DFT results

monoclinic HfO2 (P21/c), F on O's site next to Zr on Hf's site, in its lowest form at each charge | r²SCAN (remark: not checked against measurements) | lowest principal value of the elastic dipole (positive if it expands the crystal) (charge -1, Fermi level at the valence band top): 1.6 eV | middle principal value of the elastic dipole (positive if it expands the crystal) (charge -1, Fermi level at the valence band top): 3.7 eV | highest principal value of the elastic dipole (positive if it expands the crystal) (charge -1, Fermi level at the valence band top): 11.7 eV
hafnon (HfO4Si), lanthanum–hydrogen complex (La_Hf–H_i), most stable geometry for each charge state | HSEsol (remark: the supercell may bias an open shell's anisotropy; not checked against measurements) | lowest principal value of the elastic dipole (positive if it expands the crystal) (charge +1, Fermi level at the valence band top): 22.7 eV | middle principal value of the elastic dipole (positive if it expands the crystal) (charge +1, Fermi level at the valence band top): 28.7 eV | highest principal value of the elastic dipole (positive if it expands the crystal) (charge +1, Fermi level at the valence band top): 32.9 eV
4H-CSi (P6_3mc, no. 186), boron–carbon complex (B_Si–C_Si), most stable geometry for each charge state | HSE (remark: the pair may not be bound; not checked against measurements) | lowest principal value of the elastic dipole (positive if it expands the crystal) (charge -1, Fermi level at the valence band top): -25.3 eV | middle principal value of the elastic dipole (positive if it expands the crystal) (charge -1, Fermi level at the valence band top): -24.9 eV | highest principal value of the elastic dipole (positive if it expands the crystal) (charge -1, Fermi level at the valence band top): -20.1 eV
AlN, hafnium–silicon complex (Hf_Al–Si_Al), most stable geometry for each charge state | HSE (remark: not checked against measurements) | lowest principal value of the elastic dipole (positive if it expands the crystal) (charge 0): 7.4 eV | middle principal value of the elastic dipole (positive if it expands the crystal) (charge 0): 10.1 eV | highest principal value of the elastic dipole (positive if it expands the crystal) (charge 0): 13.4 eV
beta-Ga2O3 (C2/m), Cd on Ga's site, in its lowest form at each charge | r²SCAN (remark: the supercell may bias an open shell's anisotropy; not checked against measurements) | lowest principal value of the elastic dipole (positive if it expands the crystal) (charge +1, Fermi level at the valence band top): 6.9 eV | middle principal value of the elastic dipole (positive if it expands the crystal) (charge +1, Fermi level at the valence band top): 10.4 eV | highest principal value of the elastic dipole (positive if it expands the crystal) (charge +1, Fermi level at the valence band top): 11.5 eV
θ-Al2O3, fluorine–hafnium complex (F_O–Hf_Al), most stable geometry for each charge state | HSE (remark: not checked against measurements) | lowest principal value of the elastic dipole (positive if it expands the crystal) (charge -2, Fermi level at the valence band top): 16.3 eV | middle principal value of the elastic dipole (positive if it expands the crystal) (charge -2, Fermi level at the valence band top): 24.1 eV | highest principal value of the elastic dipole (positive if it expands the crystal) (charge -2, Fermi level at the valence band top): 25.4 eV
ordered Hf0.5Zr0.5O2 (Pc, no. 7), tungsten–vacancy complex (W_Hf–V_O), ordered alloy, lowest-energy configuration for each charge state | r²SCAN (remark: the spin is unsure; not checked against measurements) | lowest principal value of the elastic dipole (positive if it expands the crystal) (charge +2, Fermi level at the valence band top): -12.7 eV | middle principal value of the elastic dipole (positive if it expands the crystal) (charge +2, Fermi level at the valence band top): -9.5 eV | highest principal value of the elastic dipole (positive if it expands the crystal) (charge +2, Fermi level at the valence band top): 0.4 eV
cubic diamond (C), nitrogen–sulfur complex (N_C–S_C), most stable geometry for each charge state | r²SCAN | lowest principal value of the elastic dipole (positive if it expands the crystal) (charge +2, Fermi level at the valence band top): 19.5 eV | middle principal value of the elastic dipole (positive if it expands the crystal) (charge +2, Fermi level at the valence band top): 19.5 eV | highest principal value of the elastic dipole (positive if it expands the crystal) (charge +2, Fermi level at the valence band top): 37.5 eV
diamond-cubic Ge (Fd-3m), vacancy of Ge next to interstitial F, in its lowest form at each charge | DD-r2SCAN | lowest principal value of the elastic dipole (positive if it expands the crystal) (charge +1, Fermi level at the valence band top): -7.6 eV | middle principal value of the elastic dipole (positive if it expands the crystal) (charge +1, Fermi level at the valence band top): -1.9 eV | highest principal value of the elastic dipole (positive if it expands the crystal) (charge +1, Fermi level at the valence band top): 7.2 eV
bixbyite O3Y2, interstitial ruthenium (Ru_i), at the energy minimum of the migration path | r²SCAN (remark: the supercell may bias an open shell's anisotropy; not checked against measurements) | lowest principal value of the elastic dipole (positive if it expands the crystal) (charge +2, Fermi level at the valence band top): 3.9 eV | middle principal value of the elastic dipole (positive if it expands the crystal) (charge +2, Fermi level at the valence band top): 3.9 eV | highest principal value of the elastic dipole (positive if it expands the crystal) (charge +2, Fermi level at the valence band top): 11.1 eV
α-quartz O2Si, aluminum–arsenic complex (Al_Si–As_Si), most stable geometry for each charge state | HSEsol (remark: the supercell may bias an open shell's anisotropy; not checked against measurements) | lowest principal value of the elastic dipole (positive if it expands the crystal) (charge +1, Fermi level at the valence band top): -1.5 eV | middle principal value of the elastic dipole (positive if it expands the crystal) (charge +1, Fermi level at the valence band top): -0.4 eV | highest principal value of the elastic dipole (positive if it expands the crystal) (charge +1, Fermi level at the valence band top): 2.5 eV
bromellite (BeO), lithium–lithium complex (Li_Be–Li_Be), most stable geometry for each charge state | DD-r2SCAN (remark: not checked against measurements) | lowest principal value of the elastic dipole (positive if it expands the crystal) (charge 0): 4.6 eV | middle principal value of the elastic dipole (positive if it expands the crystal) (charge 0): 20.7 eV | highest principal value of the elastic dipole (positive if it expands the crystal) (charge 0): 24.2 eV
bixbyite In2O3 (Ia-3, no. 206), zinc–hydrogen complex (Zn_In–H_i), most stable geometry for each charge state | HSE (remark: the supercell may bias an open shell's anisotropy; not checked against measurements) | lowest principal value of the elastic dipole (positive if it expands the crystal) (charge +1, Fermi level at the valence band top): -1.8 eV | middle principal value of the elastic dipole (positive if it expands the crystal) (charge +1, Fermi level at the valence band top): 0.3 eV | highest principal value of the elastic dipole (positive if it expands the crystal) (charge +1, Fermi level at the valence band top): 3.6 eV
OZn, substitutional rhenium on the zinc site (Re_Zn), most stable geometry for each charge state | HSEsol (remark: not checked against measurements) | lowest principal value of the elastic dipole (positive if it expands the crystal) (charge +3, Fermi level at the valence band top): 12.2 eV | middle principal value of the elastic dipole (positive if it expands the crystal) (charge +3, Fermi level at the valence band top): 19.5 eV | highest principal value of the elastic dipole (positive if it expands the crystal) (charge +3, Fermi level at the valence band top): 19.5 eV
GaN, iron–beryllium complex (Fe_Ga–Be_i), most stable geometry for each charge state | HSE (remark: not checked against measurements) | lowest principal value of the elastic dipole (positive if it expands the crystal) (charge +1, Fermi level at the valence band top): 7.2 eV | middle principal value of the elastic dipole (positive if it expands the crystal) (charge +1, Fermi level at the valence band top): 7.6 eV | highest principal value of the elastic dipole (positive if it expands the crystal) (charge +1, Fermi level at the valence band top): 12.1 eV
rutile O2Sn (P4_2/mnm, no. 136), interstitial cobalt (Co_i), at the energy minimum of the migration path | r²SCAN (remark: the supercell may bias an open shell's anisotropy; not checked against measurements) | lowest principal value of the elastic dipole (positive if it expands the crystal) (charge +3, Fermi level at the valence band top): 2.9 eV | middle principal value of the elastic dipole (positive if it expands the crystal) (charge +3, Fermi level at the valence band top): 4.8 eV | highest principal value of the elastic dipole (positive if it expands the crystal) (charge +3, Fermi level at the valence band top): 15.8 eV
monoclinic O2Zr, gallium–niobium complex (Ga_Zr–Nb_Zr), most stable geometry for each charge state | DD-r2SCAN (remark: the supercell may bias an open shell's anisotropy; not checked against measurements) | lowest principal value of the elastic dipole (positive if it expands the crystal) (charge -1, Fermi level at the valence band top): -15.1 eV | middle principal value of the elastic dipole (positive if it expands the crystal) (charge -1, Fermi level at the valence band top): -3.2 eV | highest principal value of the elastic dipole (positive if it expands the crystal) (charge -1, Fermi level at the valence band top): -1.3 eV
ZrSiO4 (I41/amd), interstitial In, in the lowest form on its migration path | HSE (remark: not checked against measurements) | lowest principal value of the elastic dipole (positive if it expands the crystal) (charge +1, Fermi level at the valence band top): 14.4 eV | middle principal value of the elastic dipole (positive if it expands the crystal) (charge +1, Fermi level at the valence band top): 22.3 eV | highest principal value of the elastic dipole (positive if it expands the crystal) (charge +1, Fermi level at the valence band top): 38.2 eV
rhombohedral AlLaO3 (R-3c, no. 167), substitutional nickel on the aluminum site (Ni_Al), most stable geometry for each charge state | HSE (remark: rough, as the host's stress is far from linear; not checked against measurements) | lowest principal value of the elastic dipole (positive if it expands the crystal) (charge +1, Fermi level at the valence band top): -1.7 eV | middle principal value of the elastic dipole (positive if it expands the crystal) (charge +1, Fermi level at the valence band top): -0.7 eV | highest principal value of the elastic dipole (positive if it expands the crystal) (charge +1, Fermi level at the valence band top): -0.7 eV
BN (F-43m), O on N's site next to Si on B's site, in its lowest form at each charge | r²SCAN (remark: not checked against measurements) | lowest principal value of the elastic dipole (positive if it expands the crystal) (charge 0): 4.3 eV | middle principal value of the elastic dipole (positive if it expands the crystal) (charge 0): 21.1 eV | highest principal value of the elastic dipole (positive if it expands the crystal) (charge 0): 41.8 eV
Si, platinum–antimony complex (Pt_Si–Sb_Si), most stable geometry for each charge state | HSE | lowest principal value of the elastic dipole (positive if it expands the crystal) (charge +1, Fermi level at the valence band top): 0.3 eV | middle principal value of the elastic dipole (positive if it expands the crystal) (charge +1, Fermi level at the valence band top): 0.3 eV | highest principal value of the elastic dipole (positive if it expands the crystal) (charge +1, Fermi level at the valence band top): 17.4 eV
hexagonal La2O3, hafnium–vacancy complex (Hf_La–V_La), most stable geometry for each charge state | DD-r2SCAN (remark: not checked against measurements) | lowest principal value of the elastic dipole (positive if it expands the crystal) (charge -2, Fermi level at the valence band top): -1.4 eV | middle principal value of the elastic dipole (positive if it expands the crystal) (charge -2, Fermi level at the valence band top): 4.2 eV | highest principal value of the elastic dipole (positive if it expands the crystal) (charge -2, Fermi level at the valence band top): 5.5 eV
cubic O3Sc2 (Ia-3, no. 206), interstitial indium (In_i), at the energy minimum of the migration path | r²SCAN (remark: a rival form or path lies close; not checked against measurements) | lowest principal value of the elastic dipole (positive if it expands the crystal) (charge +1, Fermi level at the valence band top): 19.6 eV | middle principal value of the elastic dipole (positive if it expands the crystal) (charge +1, Fermi level at the valence band top): 19.6 eV | highest principal value of the elastic dipole (positive if it expands the crystal) (charge +1, Fermi level at the valence band top): 22.3 eV
cubic CaF2, interstitial tin (Sn_i), at the energy minimum of the migration path | r²SCAN (remark: depends on the cell's size; a rival form or path lies close; not checked against measurements) | lowest principal value of the elastic dipole (positive if it expands the crystal) (charge 0): 16.3 eV | middle principal value of the elastic dipole (positive if it expands the crystal) (charge 0): 17.5 eV | highest principal value of the elastic dipole (positive if it expands the crystal) (charge 0): 20.6 eV